a-In-Ga-Zn-O (In:Ga:Zn = 5:1:3) containing an O_i defect, site forming a peroxide in charge state 0, one O bonded to Zn (1.97 Å) and In (2.35 Å), the other to two In (2.11 and 2.16 Å), Fermi level at the CBM, relative to ½O₂ by DFT (r2SCAN) (remark: a learned potential made the glass; not checked against measurements, and a related check on crystals missed; one site in one model) => formation energy in charge state 0 1.05 eV, formation energy in charge state -2 0.04 eV
InGaZnO₄ (#10), P atom occupying an O lattice site, ordered cation arrangement, at the O site with 2 Ga and 2 Zn nearest neighbours, mean distance 2.03 Å, net magnetization 0 μB in charge state +1 and 1 μB in charge state 0, metastable structure in charge state +1 by DD-r²SCAN (remark: one charge is never the lowest (negative U); one vibration describes it poorly; from an extrapolated curve; such values missed their lab check) => Huang–Rhys factor S for relaxation in charge state 0 from the geometry of charge state +1 120
SiH₃N(CH₃)₂/δ-Ni₂Si(100) (Ni-terminated, axes b < a < c) by optB88-vdW//rev-vdW-DF2 (remark: the same calculation in rev-vdW-DF2 missed its lab check on binding energies; some starts fell apart, so it may be short-lived) => Gibbs free energy change on adsorption (harmonic) at 200 °C and 10 Pa -0.71 eV, Gibbs free energy change on adsorption (harmonic) at 300 °C and 10 Pa -0.41 eV, Gibbs free energy change on adsorption (harmonic) at 400 °C and 10 Pa -0.12 eV
gas-phase dissociative electron attachment e⁻ + GaMe2(NiPr2) → GaMe2⁻ + NiPr2 by ωB97M-V//ωB97X-D3(BJ) (remark: not checked against measurements) => thermochemical onset at 0 K 2.37 eV
Ru(0001) with one Ru atom 2.1 Å below the surface replaced by Mg by r²SCAN+rVV10 on rescaled rev-vdW-DF2 geometries (remark: the same calculation in rev-vdW-DF2 missed its lab check on pure metals) => substitution energy of Mg for Ru relative to bulk Mg and bulk Ru 0.52 eV, solute segregation energy (zero at the corresponding site 4.2 Å deep, negative where this site is more stable) -0.16 eV
amorphous InGaZnO_x (In/Ga/Zn molar ratio 1/3/2), O atom (neighbours Ga at 1.87 Å (which has 4 O), Ga at 1.89 Å (6 O), In at 2.11 Å (5 O); 2.99 Å from the defect) at an O vacancy holding one H (charge -1; as H on metal; the missing O was bonded to 2 Ga and 1 Zn; nearest metals Zn at 1.9 Å, Ga at 2.0 Å, Ga at 2.7 Å, Ga at 3.2 Å and In at 3.4 Å) by r²SCAN ΔSCF (remark: not checked against measurements; a learned potential made the glass; metals trap two of the electrons, and in HSE06 such forms are almost never as stable as charge +1; without the cell's charged background, about 0.2 eV higher per unit of positive charge) => O 1s core-level binding energy shift relative to the O average in the defect-free film -0.14 eV
surface reaction Ta(NH)I* → TaI* + NH* on the N termination of ε-phase TaN(101̄1) by RPBE//rev-vdW-DF2 (remark: the saddle has no imaginary mode on a rigid slab) => E_TS − E_IS, with the adsorbed reactant as initial state 0.95 eV
amorphous Ga-Zn-O with Ga:Zn = 1:2, O atom (neighbours Ga at 1.86 Å (which has 3 O), Zn at 1.94 Å (4 O), Zn at 1.95 Å (4 O); 3.47 Å from the defect) at an O vacancy holding one H (charge 0; as H on metal; the missing O was bonded to 1 Ga and 2 Zn; nearest metals Zn at 1.4 Å, Zn at 2.0 Å, Ga at 2.6 Å, Ga at 3.2 Å and Zn at 3.5 Å) by LAK on r²SCAN geometries (remark: not checked against measurements; a learned potential made the glass; this form is never the stable one in HSE06) => ¹⁷O a_iso -50.6 MHz, smallest-magnitude ¹⁷O A-tensor principal component -35.4 MHz, intermediate-magnitude principal value of the ¹⁷O hyperfine tensor -36.3 MHz, largest-magnitude principal value of the ¹⁷O hyperfine tensor -80.1 MHz